DFT results

When the (101) surface of tetragonal (P42/nmc) HfO2 (indexed on the primitive cell, bare, lowest termination found) is calculated with r²SCAN+rVV10 (remark: not checked against measurements), the surface energy is 1.56 J/m².
We ran r²SCAN+rVV10 on the (110) surface of anatase (I41/amd) TiO2 (with water at a chemical potential of -1.0 eV from a free molecule's energy at 0 K, lowest termination found) (remark: this method missed its lab check) and found that its surface energy is 1.12 J/m².